At the r2SCAN level, CsRbNaTlF6 (F-43m) shows a formation enthalpy of -2.68 eV atom⁻¹.

At the r2SCAN level, WSb6O12 (R-3) shows a net magnetic moment μ of 0.00 μB per atom.

At the r2SCAN level, Ta4WGeB2 (I4/mcm) shows a formation enthalpy of -0.66 eV atom⁻¹.

According to HSE06, BiIn2AsS2 (P3m1) has a calculated minimum direct band gap of 0.32 eV and a calculated band gap with SOC of 0.12 eV.

At the revTPSS level, Zr3Ni (Cmcm) shows a calculated energy band gap of 0.00 eV.

At the HSE06 level, Sr7CuPd8F48 (P-1) (remark: the magnetic order is undecided) shows a net magnetic moment μ of 0.02 μB per atom.

According to r2SCAN+rVV10, CsTi7Bi3 (P-3m1) has an incompressibility of 46 GPa.

In the lab, Ca3Fe2Si3O12 (Ia-3d) shows a density of 3.85 g/cm³ (garnet, demantoid gem). According to r2SCAN+U, Ca3Fe2Si3O12 (Ia-3d) has a ρ_calc of 3.84 g/cm³ and a formation energy ΔEcp relative to the most competing phases of -19 meV per atom.

According to r2SCAN, Fe3Al3Si2 (P-1) has an incompressibility of 136 GPa.

According to r2SCAN+rVV10, a (103) slab of BaNi2Ge2 (I4/mmm) (spin-restricted) has a vacuum work function of 3.19 eV.

According to r2SCAN, Ta5Ni21Pt5Te10 (I-4) has a shear modulus of elasticity of 38 GPa and a modulus of elasticity of 95 GPa.

According to r2SCAN, SrPoO3 (Pna21) has an incompressibility of 53 GPa.

According to HSE06, BeAl2SiN4 (I-4) has a calculated minimum direct band gap of 4.69 eV.

At the r2SCAN+rVV10 level, ZnI2 (P1) shows an incompressibility of 16 GPa.

At the r2SCAN level, Na7Bi3Nb4O21 (R3) shows a net magnetic moment μ of 0.00 μB per atom.

According to r2SCAN+rVV10, a (110) slab of CsIrAs2Se6 (C2/m) (atoms: as cut) has a semilocal ionisation potential IP = E_vac − EV of 3.63 eV and an E_vac − E_CBM (semilocal DFT) of 3.11 eV.